Crystal & Symmetry & Case & lab value & Method & Remark & Result \\
\hline
full-Heusler NbFe2Al & Fm-3m & - & - & LAK & - & average volume per atom 13 Å3/atom \\
orthorhombic AuKS & No. 63 & - & - & r2SCAN meta-GGA & - & direction-averaged hole mass m_h (harmonic mean) 0.907 mₑ \\
monoclinic N3NbTaV & No. 6 & - & - & MACE-MPA-0 (machine-learned potential) & without LO-TO splitting & maximum zone-center phonon frequency (no LO-TO splitting) 567 cm-1 \\
rock-salt TeZn & No. 225 & - & - & DFT-LDA & - & DOS near E_F (about ±0.2 eV) 0.492 states/eV per atom; mean Fermi velocity ⟨v_F⟩ 6.819 10⁵ m/s \\
rhombohedral CPtSiSn & No. 160 & at a pressure of 4 GPa & - & r2SCAN+rVV10 & - & lowest optical-branch frequency at the BZ center (negative for an imaginary mode) 96.94 cm-1 \\
rhombohedral LiO3Sb & No. 148 & - & - & GGA-PBE & doubtful & direction-averaged hole mass m_h (harmonic mean) 3.804 mₑ \\
CuAlTe2 & I-42d & +2.4% uniaxial strain along [110] & - & GGA-PBEsol & - & average volume per atom 27 Å3/atom \\
In6AlAs5Sb2 & Cm & +0.5% uniaxial strain along [010] & - & GGA-PBEsol & - & distance from Sb to its farthest first-shell neighbor 2.809 Å; strain averaged over the two transverse directions -0.140 % \\
orthorhombic Ag5AuSn2 & No. 38 & - & - & SevenNet-0 (machine-learned potential) & - & Voigt–Reuss–Hill shear modulus 9.07 GPa; modulus of elasticity (Hill average) 26.13 GPa; Poisson's ratio (Hill) 0.441; polycrystalline P-wave velocity 2.886 km s⁻¹; S-wave velocity of the polycrystalline material 0.938 km s⁻¹; Debye temperature (elastic) 117.9 K \\
hexagonal GeNi3Pd3Si2 & No. 174 & under biaxial strain of +1% in the (0001) plane & - & GGA-PBE & - & average volume per atom 13 Å3/atom \\
SnO2 & P6222 & - & SnO2 (rutile, P42/mnm): band gap 3.7 eV (0 K) & vdW-DF-cx & - & computed E_gap 1.6 eV \\
monoclinic ordered Sn0.1Si0.4Ge0.5 & No. 8 & - & - & HSE06 hybrid DFT & - & computed direct band gap 1.217 eV \\